Simulation summary

According to optB88-vdW, the (001) surface of Au6CuIn2 in P42/mnm (4.0 Å film) (remark: doubtful: it includes the strain energy of another functional's geometry) has a γ_surf of 0.95 J m⁻².

According to HSE, Al₄CdAs₄Se in Cm has a hole effective mass m_h* harmonically averaged over directions of 0.312 m_0 and a median of the optical transition energies of 5.153 eV.

According to GGA-PBEsol, Rh₂Ta in Cmcm has a cell volume per atom of 14.8 Å³/atom.

According to GGA-PBEsol, a (001) film of SnAg₅Sc₆ (~7 Å slab cut parallel to {110} of the cubic parent structure, with Cd occupying the outermost Ag sites) has an E_vac − E_F of 4.04 eV.

According to GGA-PBEsol, Ti4AuC2As in P-6m2 has a ΔH_f of -0.85 eV/atom.

At the GGA-PBEsol level, a (001)-oriented surface of potassium manganese fluoride (KMnF₃) in P2₁/m (film 8.8 angstroms in thickness) (remark: not the ground state) shows a largest local magnetic moment (spin contribution) of 4.338 Bohr magnetons.

At the r²SCAN level, Br(S) (next to 3 Pt) in Pt₃Sn₂S₂Se₈ in P3m1 (substitution level 1/6) (remark: doubtful: it includes the strain energy of another functional's geometry) shows a substitution energy E_sub of 0.45 eV.

At the GGA-PBEsol level, Zr substituting for Hf in HfSb in P213 (1 in 16) shows a near-Fermi-level density of states (DOS, window half-width ≈ 0.4 eV) of 0.412 states/eV per atom.

At the MS-B86bl level, TaZrHfSe₆ in R3 (remark: doubtful: it includes the strain energy of another functional's geometry) shows a ΔH_f of -1.08 eV/atom.

At the r²SCAN level, Teᵢ⁰ in Zn₅HgS₃Te₃ in P3m1 (36 atoms/cell) shows a maximum atomic displacement in the host lattice of 1.544 Å.

At the r²SCAN level, Se(P) (site 2 of 5) in Ga₂In₄P₅As in Cm (substitution level 1/15) shows a lattice parameter along the a axis of 13.53 Å, a b of 4.148 Å, a lattice parameter c of 11.58 Å, an average bond length at the dopant site (4 nearest neighbors) of 2.672 Å and a relative variation of the volume per atom of 1.339 %.

At the HSEsol level, Mo₂Ta₅ in I4/mmm shows a calculated bandgap energy of 0.00 eV.

At the HSE level, the (001) surface of Au2Cu in I4/mmm (5.7 Å film) shows a near-Fermi-level density of states (DOS, window half-width ≈ 0.2 eV) of 0.250 states/eV per atom.

According to r²SCAN, the (100) Ni₄CaSb₂ surface in P4₂/mnm (film 3.8 angstroms in thickness) has a γ_surf of 1.24 J m⁻².

According to HSE, Vac(Sn)⁰ in ordered BaAg₂Sn₀.₅Ge₁.₅ in P4̄m2 (40-atom cell, chemical potentials of the pure elements) (remark: doubtful: it includes the strain energy of another functional's geometry) has an energy of formation of 1.09 eV.

At the HSE level, AlScY₂O₆ in P2₁/c shows a separation of the closest pair of atoms of 1.907 Å.